Calculated properties

When the reaction RuH(PF2)2(PF3)* → RuH(PF2)(PF3)* + PF2* on Ru(0001) is calculated with rev-vdW-DF2 (remark: this method missed its lab check; an earlier saddle may be higher), the forward activation barrier from the adsorbed reactant is 0.53 eV.